Simulation summary

* trigonal CaMgS2O8 [#164]: MACE-MPA-0 (machine-learned potential) lowest optical phonon frequency at Γ (imaginary shown as negative) -73.16 cm⁻¹